Computed values

compound	space group	case	theory	remark	formation energy [eV]
La2Rh4AuAs3	P-4m2, No. 115	neutral Rh vacancy (site 2 of 3), 30-atom simulation cell, with respect to the elemental phases	r2SCAN+SOC	doubtful: it includes the strain energy of another functional's geometry	1.24
Ti2C	P-3m1	neutral C vacancy, 27-atom cell, Ti-rich	PET-OMat-S (machine-learned potential)	-	0.47
Nb2WCo9	P4/mmm, No. 123	neutral W-on-Co antisite defect (site 1 of 4), 48-atom simulation cell, with respect to the elemental phases	HSE06	doubtful: it includes the strain energy of another functional's geometry	0.47
Pt5AgZn4	P4/mmm, No. 123	neutral Ag-on-Pt antisite defect (site 3 of 3), 40-atom simulation cell, with respect to the elemental phases	PBEsol	-	0.24
CrMnCoSi	F-43m, No. 216	neutral Cr-on-Co antisite defect, 32-atom simulation cell, with respect to the elemental phases	PBEsol	doubtful	0.64
ordered CdS0.6Se0.4	C2, No. 5	neutral Cd vacancy (site 3 of 3), 30-atom simulation cell, with respect to the elemental phases	HSE06	doubtful: it includes the strain energy of another functional's geometry	4.89
Y3Pd12Ag	P4/mmm, No. 123	neutral Ag-on-Y antisite defect (site 2 of 2), 32-atom simulation cell, with respect to the elemental phases	PET-OMat-S (machine-learned potential)	-	3.40
Ir4Co	C2/m	neutral Ir vacancy, 30-atom cell, Co-rich	PBEsol	doubtful: it relaxed to a cell whose proportions differ from the given one's by over 8%	2.19